Crystal	System	Theory	Remark	Zn 1s binding energy shift without final-state effects, relative to the Zn average in the defect-free film [eV]	Initial-state Zn 1s core-level binding energy shift relative to the same atom in the defect-free structure [eV]
amorphous InGaZnO4 (cooled at 3 K/ps)	Zn atom (bonded to 4 O and 1 H; to 4 O without the defect; 1.69 Å from the defect) at interstitial H (charge -1; as H on metal; nearest metals Zn at 1.6 Å, Zn at 1.7 Å, Ga at 2.7 Å, In at 2.9 Å and In at 3.3 Å)	r²SCAN	not checked against measurements; a learned potential made the glass; usually not the lowest form at this charge; without the cell's charged background, about 0.2 eV higher per unit of positive charge; with the core hole its sign may differ	-0.05	-0.12